clean W(110) surface, reaction [C6H5N]H* + Hf(OiPr)4 → [C6H5N]Hf(OiPr)3* + iPrOH (Hf(OiPr)4 = tetraisopropoxohafnium) at a full inhibitor layer of aniline (bound by aniline → C6H6N* + ½ H2; 2.7 per nm²), 1.48 nm² slab cell, gas phase at 10 Pa / transition-state theory on r2SCAN+rVV10 (remark: not checked against measurements; an unconfirmed saddle; with estimated vibrations) / Arrhenius activation energy referenced to the adsorbed state at 250 °C 0.80 eV / log10 of the attempt frequency for reaction from the adsorbed state in s⁻¹ at 250 °C 10.3 / log10 of the rate constant from the adsorbed state in s⁻¹ at 250 °C 2.6 / log10 of the back-reaction rate constant in s⁻¹ at 250 °C 6.2 / log10 of the probability of reaction per gas-surface collision at 250 °C -5.2
bare TiN(100) slab, reaction [CH2O3S]H* + RuO4 → [CH2O3S]ORuO2(OH)* at a full inhibitor layer of methanesulfonic acid (bound by MeSO3H → CH3SO3* + ½ H2; 5.6 per nm²), 1.78 nm² slab cell, gas phase at 10 Pa / transition-state theory on r2SCAN+rVV10 (remark: not checked against measurements; an unconfirmed saddle; its electronic state is in doubt; the adsorbed precursor is ionized, so this holds only at about one per cell; with estimated vibrations) / Arrhenius activation energy referenced to the adsorbed state at 250 °C 1.60 eV / log10 of the attempt frequency for reaction from the adsorbed state in s⁻¹ at 250 °C 10.8 / log10 of the rate constant from the adsorbed state in s⁻¹ at 250 °C -4.6
Si₀.₅Ge₀.₅(100)-(2×1):H (1 H per dimer atom), reaction Ge-H* + GeCl4 → Ge-Cl* + GeHCl3, 1.22 nm² slab cell, gas phase at 10 Pa / transition-state theory on r2SCAN+rVV10 (remark: this method missed its lab check on sticking probabilities; a lower path may exist; one random arrangement of the alloy) / Arrhenius activation energy referenced to the adsorbed state at 250 °C 1.16 eV / log10 of the attempt frequency for reaction from the adsorbed state in s⁻¹ at 250 °C 12.4 / log10 of the rate constant from the adsorbed state in s⁻¹ at 250 °C 1.3 / log10 of the back-reaction rate constant in s⁻¹ at 250 °C -1.0 / log10 of the probability of reaction per gas-surface collision at 250 °C -12.2
amorphous Al2O3 with 7.2 OH per nm², reaction O-H* + MoO2(acac)2 → O-MoO2(acac)* + Hacac (MoO2(acac)2 = bis(acetylacetonato)dioxomolybdenum) at a full inhibitor layer of acetic acid (bound by AcOH + OH* → C2H3O2* + H2O; 5.4 per nm²), less one molecule per cell,, 1.11 nm² cell, gas at 10 Pa / transition-state theory on optB88-vdW//r2SCAN+rVV10 (remark: not checked against measurements; one patch of a glass that a learned potential made; the inhibitors move aside, over an unknown barrier; the reference layer relaxed to a lower form; the slab has a lower form; with estimated vibrations) / Arrhenius activation energy referenced to the adsorbed state at 250 °C 2.43 eV / log10 of the rate constant from the adsorbed state in s⁻¹ at 250 °C -13.2 / log10 of the back-reaction rate constant in s⁻¹ at 250 °C 9.6 / log10 of the probability of reaction per gas-surface collision at 250 °C -18.9
clean Ru(0001) surface, reaction C2H5S* + H2 → C2H6S + H* at a full inhibitor layer of diethyl sulfide (bound by Et2S → C2H5S* + C2H5*; 2.5 per nm²), 1.57 nm² slab cell, gas phase at 10 Pa / transition-state theory on r2SCAN+rVV10 (remark: this method missed its lab check on layers' densities and losses; a bond of the adsorbed molecule is much longer than in the gas; the reference surface relaxed to a lower form) / Arrhenius activation energy referenced to the adsorbed state at 250 °C 1.39 eV / log10 of the attempt frequency for reaction from the adsorbed state in s⁻¹ at 250 °C 12.4 / log10 of the rate constant from the adsorbed state in s⁻¹ at 250 °C -0.9
amorphous HfO₂ surface with 6.7 F atoms per nm², reaction F* + HfCl4 → Cl* + HfFCl3 at a full inhibitor layer of aniline (bound by aniline → aniline*; 3.3 per nm²), less one molecule per cell,, 1.19 nm² slab cell, gas phase at 10 Pa / transition-state theory on HSE06-D3(BJ)//r2SCAN+rVV10 (remark: not checked against measurements; one patch of a glass that a learned potential made; the slab has a lower form; with estimated vibrations) / Arrhenius activation energy referenced to the adsorbed state at 250 °C 0.07 eV / log10 of the rate constant from the adsorbed state in s⁻¹ at 250 °C 12.5 / log10 of the back-reaction rate constant in s⁻¹ at 250 °C 3.9 / Arrhenius activation energy for desorption of the gaseous product at 250 °C 2.27 eV / 250 °C desorption rate constant of the gaseous product, as log10(k/s⁻¹) -3.7 / log10 of the probability of reaction per gas-surface collision at 250 °C 0.0
native oxide of Co metal (wurtzite CoO(0001) model, 5.7 bridging OH groups per nm²), reaction O-H* + SiMe2(NMe2)2 → O-SiMe2(NMe2)* + HNMe2 (SiMe2(NMe2)2 = bis(dimethylamino)dimethylsilane), 1.40 nm² slab cell, gas phase at 10 Pa / transition-state theory on optB88-vdW//r2SCAN+rVV10 (remark: r2SCAN+rVV10 missed its lab check on sticking probabilities; a lower path may exist; includes a rearrangement of the surface; this method nearly closes the oxide's gap; with estimated vibrations) / Arrhenius activation energy referenced to the adsorbed state at 250 °C 0.81 eV / log10 of the rate constant from the adsorbed state in s⁻¹ at 250 °C 7.0
amorphous SiO2 with 4.1 OH per nm², reaction [C6H5O]* + Ru(tmm)(CO)3 → [C6H5O]Ru(tmm)(CO)2* + CO (Ru(tmm)(CO)3 = tricarbonyl(trimethylenemethane)ruthenium) at a full inhibitor layer of phenol (bound by phenol + OH* → C6H5O* + H2O; 4.1 per nm²), less one molecule per cell,, 1.45 nm² cell, gas at 10 Pa / transition-state theory on ωB97M-V//r2SCAN+rVV10 (remark: not checked against measurements; from a constrained structure, not a true saddle; one patch of a glass that a learned potential made; the slab has a lower form; with estimated vibrations) / Arrhenius activation energy referenced to the adsorbed state at 250 °C 2.22 eV / log10 of the rate constant from the adsorbed state in s⁻¹ at 250 °C -9.4 / log10 of the back-reaction rate constant in s⁻¹ at 250 °C 9.7 / log10 of the probability of reaction per gas-surface collision at 250 °C -21.2
clean Rh(111) surface, reaction [C6H6N]* + MoO2Cl2 → Cl* + [C6H6N]MoO2Cl at a full inhibitor layer of aniline (bound by aniline → C6H6N* + ½ H2; 3.0 per nm²), 0.99 nm² slab cell, gas phase at 10 Pa / transition-state theory on rev-vdW-DF2//r2SCAN+rVV10 (remark: not checked against measurements; an unconfirmed saddle; its electronic state is in doubt; r2SCAN+rVV10's magnetism here may be an artefact; with estimated vibrations) / Arrhenius activation energy referenced to the adsorbed state at 400 °C 0.99 eV / log10 of the rate constant from the adsorbed state in s⁻¹ at 400 °C 5.8 / log10 of the back-reaction rate constant in s⁻¹ at 400 °C 11.8 / log10 of the probability of reaction per gas-surface collision at 400 °C -5.7
amorphous MoO3 with 4.1 OH per nm² (a model of molybdenum's native oxide), carrying the product of Ru(chd)(CO)3 → Ru(chd)(CO)2* + CO, reaction Ru(chd)(CO)2* + H2 → RuH(chd)(CO)2* + H* (with that H on an atom that held the fragment), 1.46 nm² slab cell, gas phase at 10 Pa / transition-state theory on rev-vdW-DF2//r2SCAN+rVV10 (remark: not checked against measurements; a spin crossing wasn't calculated; one patch of a glass that a learned potential made; the precursor's own reaction is doubtful) / Arrhenius activation energy referenced to the adsorbed state at 250 °C 0.89 eV / log10 of the rate constant from the adsorbed state in s⁻¹ at 250 °C 3.2 / log10 of the back-reaction rate constant in s⁻¹ at 250 °C 2.0 / log10 of forward reaction events per site per second at 250 °C, disregarding the reverse reaction -5.8
clean Cu(111) surface, reaction Ru(chd)(CO)3 → Ru(chd)(CO)2* + CO* (Ru(chd)(CO)3 = tricarbonyl(1,3-cyclohexadiene)ruthenium) at a full inhibitor layer of acetylacetone (enol) (bound by Hacac → C5H7O2* + ½ H2; 2.7 per nm²), less one molecule per cell,, 1.48 nm² slab cell, gas phase at 10 Pa / transition-state theory on rev-vdW-DF2//r2SCAN+rVV10 (remark: not checked against measurements; the inhibitors move aside, over an unknown barrier; with estimated vibrations) / Arrhenius activation energy referenced to the adsorbed state at 250 °C 0.60 eV / log10 of the rate constant from the adsorbed state in s⁻¹ at 250 °C 5.7 / log10 of the back-reaction rate constant in s⁻¹ at 250 °C 4.8 / log10 of forward reaction events per site per second at 250 °C, disregarding the reverse reaction 0.2
Mo(110), with half a layer of O in threefold hollows (2×1), reaction [C4H9S]* + MoO2Cl2 → Cl* + [C4H9S]MoO2Cl at a full inhibitor layer of butanethiol (bound by BuSH → C4H9S* + ½ H2; 5.0 per nm²), 1.82 nm² cell, gas at 10 Pa / transition-state theory on optB88-vdW//r2SCAN+rVV10 (remark: not checked against measurements; from a constrained structure, not a true saddle; the top may be a constrained point on the way into the layer; with estimated vibrations) / Arrhenius activation energy referenced to the adsorbed state at 400 °C 1.54 eV / log10 of the rate constant from the adsorbed state in s⁻¹ at 400 °C 0.6 / log10 of the back-reaction rate constant in s⁻¹ at 400 °C 12.9 / log10 of the probability of reaction per gas-surface collision at 400 °C -11.0
amorphous WO₃ surface bearing 4.1 OH groups per square nanometer, a model of the native oxide on W metal, reaction MoCl5 → MoCl4* + Cl* at a full inhibitor layer of acetic acid (bound by AcOH + OH* → C2H3O2* + H2O; 3.4 per nm²), 1.46 nm² slab cell, gas phase at 10 Pa / transition-state theory on optB88-vdW//r2SCAN+rVV10 (remark: not checked against measurements; one patch of a glass that a learned potential made; with estimated vibrations) / Arrhenius activation energy referenced to the adsorbed state at 400 °C 0.50 eV / log10 of the rate constant from the adsorbed state in s⁻¹ at 400 °C 9.4 / log10 of the back-reaction rate constant in s⁻¹ at 400 °C 6.5 / log10 of forward reaction events per site per second at 400 °C, disregarding the reverse reaction 3.4
NH₂/H-terminated Si(100)-(2×1) (one of each per dimer, all NH₂ on the same side of the dimer row), reaction Mo(CO)6 → Mo(CO)5* + CO, 1.18 nm² slab cell, gas phase at 10 Pa / transition-state theory on optB88-vdW//r2SCAN+rVV10 (remark: r2SCAN+rVV10 missed its lab check on sticking probabilities) / Arrhenius activation energy referenced to the adsorbed state at 250 °C 1.31 eV / log10 of the rate constant from the adsorbed state in s⁻¹ at 250 °C 0.4 / log10 of the back-reaction rate constant in s⁻¹ at 250 °C 5.2 / log10 of the probability of reaction per gas-surface collision at 250 °C -11.7
Co(0001) at full monolayer H* coverage on fcc sites, reaction MoCl5 → MoCl4* + Cl*, 0.84 nm² slab cell, gas phase at 10 Pa / transition-state theory on optB88-vdW//r2SCAN+rVV10 (remark: r2SCAN+rVV10 missed its lab check on sticking probabilities; a structure isn't fully relaxed; another reaction may be faster; the adsorbed molecule has a nearly broken bond; the saddle may be that of another motion) / Arrhenius activation energy referenced to the adsorbed state at 250 °C 0.50 eV / log10 of the rate constant from the adsorbed state in s⁻¹ at 250 °C 8.6 / log10 of forward reaction events per site per second at 250 °C, disregarding the reverse reaction -0.7
bare C54-phase TiSi₂(001), reaction Mo(PhEt)2 → C16H19Mo* + H* (by C-H scission; Mo(PhEt)2 = bis(ethylbenzene)molybdenum), 1.57 nm² slab cell, gas phase at 10 Pa / transition-state theory on rev-vdW-DF2//r2SCAN+rVV10 (remark: this method missed its lab check on sticking probabilities; a higher saddle may lie on the way; crowded by its periodic images; the adsorbed molecule has a nearly broken bond; the slab has a lower form) / Arrhenius activation energy referenced to the adsorbed state at 250 °C 0.32 eV / log10 of the rate constant from the adsorbed state in s⁻¹ at 250 °C 11.6